Computed values

r2SCAN-D4//ωB97X-D3(BJ) gives the reactant complex of the gas-phase ligand exchange Ir(acac)(CO)2 + Al(CH3)3 → Ir(CH3)(CO)2 + Al(acac)(CH3)2 (singlet; acac: acetylacetonate) (remark: not checked against measurements) a H(298 K) − ΣH(free reactants, 298 K) of -47.3 kJ mol⁻¹.

unimolecular rate theory on ωB97M-V//PBE0-D3(BJ) predicts that gaseous SiH2Br2 (10 Pa in 100 Pa of N2) (remark: this method missed its lab check on main-group rates) has a log10(total rate constant/s⁻¹) for single-step unimolecular thermal decomposition at 100 °C of -24.3, a log10(total rate constant/s⁻¹) for single-step unimolecular thermal decomposition at 200 °C of -16.3, a log10(total rate constant/s⁻¹) for single-step unimolecular thermal decomposition at 300 °C of -11.2, a log10(total rate constant/s⁻¹) for single-step unimolecular thermal decomposition at 400 °C of -7.7 and a temperature at which the total single-step unimolecular decomposition rate constant reaches 0.01 s⁻¹ of 680 °C.

rev-vdW-DF2 predicts that the elementary step AlH<sub>3</sub>* + * → AlH<sub>2</sub>* + H* on Mo(110) (remark: this method puts whole depositions too far uphill) has a reaction energy with each species adsorbed separately of -0.24 eV.

B3LYP-D4/C-PCM gives the second transition state for Si–Ge bond breaking in SiGe wet etching by aqueous F⁻ (cluster model SiH<sub>2</sub>F-GeH<sub>3</sub>) (3 further explicit waters, etchant at 1 mol/L, associative path; at this point: Si-O forms) a length of the Si–Ge bond to the leaving group of 2.534 Å, an imaginary-mode frequency ν<sub>i</sub> (magnitude) of 56 1/cm, an incipient Si–O bond length of 2.436 Å and a forming bond–leaving group bond angle of 87 deg.

r2SCAN-D4//ωB97X-D3(BJ) predicts that the gas-phase ion-pair formation e⁻ + Se(NMe2)(OH) → Se(NMe2)⁺ + OH⁻ + e⁻ (remark: not checked against measurements) has a thermochemical threshold E<sub>th</sub>(0 K) of 8.62 eV.

RPBE ΔSCF on r2SCAN+rVV10 geometries gives a C atom (bonded to 3 H and C; one of 3 alike) of intact adsorbed GaEt3 on Ir(111)-(2×2)-O (θ = 1/4, fcc sites) (coverage 0.98 per nm²) (remark: its lab check passed, but had no case like this; at best metastable, as a reacted form is lower) a C 1s binding energy (referenced to the Fermi level, calibrated to one measured line) of 283.41 eV.

transition-state theory on rev-vdW-DF2//r2SCAN+rVV10 gives the reaction SiH2Cl2(g) → SiHCl2* + H* (dissociative adsorption; SiHCl2 goes to the Ge atom and H to the Si atom) at the two atoms of one dimer (bare Ge and bare Si) on clean Ge(001) 2×1 (2.56 nm² cell) (remark: r2SCAN+rVV10 missed its lab check on barriers) a log10(rate/s⁻¹) per free site from the gas at 1 Torr, 300 °C of 0.3, a log10(rate/s⁻¹) per free site from the gas at 1 Torr, 400 °C of 0.5, a log10(rate/s⁻¹) per free site from the gas at 1 Torr, 500 °C of 0.7, a log10 of the rate coefficient in s⁻¹ for crossing the barrier out of the adsorbed state at 300 °C of 8.2, a log10 of the rate coefficient in s⁻¹ for crossing the barrier out of the adsorbed state at 400 °C of 8.8 and a log10 of the rate coefficient in s⁻¹ for crossing the barrier out of the adsorbed state at 500 °C of 9.3.

r2SCAN+rVV10 gives the reaction [C4H9S]* + HfCp(NMe2)3 → NMe2* + [C4H9S]Hf(C5H5)(NMe2)2 (HfCp(NMe2)3 = (cyclopentadienyl)tris(dimethylamido)hafnium) at a full inhibitor layer of butanethiol (bound by BuSH + OH* → C4H9S* + H2O; 3.3 per nm²), less one molecule per cell, on a-HfO<sub>2</sub> with an OH site density of 6.7 sites/nm² (1.19 nm² cell) (remark: not checked against measurements; in the adsorbed product the ligand only bridges to the surface; one patch of a glass that a learned potential made) an energy of the adsorbed products relative to the separated reactants of -0.34 eV.